With r2SCAN+rVV10, we obtain for Pt(SO₄)₂ (platinum(IV) sulfate) (C2/m, no. 12) a hole mass (at 6° from c) of 2.1 m_e, a hole mass (at 6° from the normal to the bc plane) of 20 m_e and a hole mass (along b) of 36 m_e.

Calculations on Li₃PmSc₂S₆ (C2/m, no. 12) with r²SCAN yield an electron effective mass of 0.61 electron masses.

With r²SCAN, we obtain for Ir₂Zn₅Ga (Immm, no. 71) a computed band gap with spin-orbit coupling of 0.00 eV.

With r²SCAN, we obtain for YTa₂Fe₂ (I4/mmm, no. 139) an electrons per atom (filled shells, Y 4d) of 2.1, a band centre from the Fermi level (filled shells, Y 4d) of -2.06 eV, an electrons per atom (filled shells, Ta 5d) of 4.1, a band centre from the Fermi level (filled shells, Ta 5d) of -2.06 eV, an electrons per atom (filled shells, Fe 3d) of 6.9 and a band centre from the Fermi level (filled shells, Fe 3d) of -1.90 eV.

With r²SCAN, we obtain for Mn₄Co₅Ga (P4/mmm, no. 123) a magnetic moment of 0.00 μB per atom.

With r²SCAN, we obtain for ScTaRh₆ (Fm3̄m, no. 225) a volume of 14.6 Å³ per atom.

With r2SCAN+rVV10, we obtain for Cs₂CuPS₄ (Fddd, no. 70) a quadrupole coupling size (S) of 30.1 MHz and a highest NQR line (S) of 15.2 MHz.

With r²SCAN, we obtain for La₈ZnIn₂ (C2/m, no. 12) a plasma frequency of 2.17 eV, a rms Fermi velocity of 2.37 ×10⁵ m/s, a resistivity times mean free path of 26.8 ×10⁻¹⁶ Ω m², a lowest plasma frequency of 1.94 eV, a highest plasma frequency of 2.54 eV and a resistivity times mean free path along best axis of 20.2 ×10⁻¹⁶ Ω m².

With r²SCAN, we obtain for CaNd₂S₂F₄ (I4/mmm, no. 139) a distance to the next valence band of 0.00 eV.

With r2SCAN+U+rVV10, we obtain for CsWOBr4 (C2) a field gradient Vzz (O) of -0.40 ×10²¹ V/m², a field gradient's asymmetry (O) of 0.13, a quadrupole coupling size (O) of 0.251 MHz and a highest NQR line (O) of 0.075 MHz.

With r2SCAN+rVV10, we obtain for Cu₂GeSiTe₄ (Fmm2, no. 42) an interband ε2 (3 eV) of 13 and an interband ε2 (5 eV) of 8.8.

Calculations on SrAl₂Se₄ (Cccm, no. 66) with r2SCAN+rVV10 yield a mean Bader charge (Sr) of 1.57 e, a mean Bader charge (Al) of 2.23 e and a mean Bader charge (Se) of -1.51 e.

Calculations on CrZn8 (I4/mmm) with r²SCAN yield an electrons per atom (filled shells, Cr 3d) of 5.4, a band centre from the Fermi level (filled shells, Cr 3d) of -1.96 eV, an electrons per atom (filled shells, Zn 3d) of 10 and a band centre from the Fermi level (filled shells, Zn 3d) of -7.90 eV.

With r²SCAN, we obtain for HfTiMoPt (F4̄3m, no. 216) a states at the Fermi level of 0.37 per eV per atom.

With r²SCAN, we obtain for Ra2SmBiO6 (Fm-3m) (remark: 4f levels left out) an energy above hull of 0.0 meV/atom, a density of 8.90 g/cm³ and a formation energy with spin-orbit coupling of -2.525 eV/atom.

With r²SCAN, we obtain for TiPd4In3 (P4/mmm) a plasma frequency of 4.37 eV, a rms Fermi velocity of 4.61 ×10⁵ m/s, a resistivity times mean free path of 13.4 ×10⁻¹⁶ Ω m², a lowest plasma frequency of 3.80 eV, a highest plasma frequency of 4.63 eV and a resistivity times mean free path along best axis of 12.6 ×10⁻¹⁶ Ω m².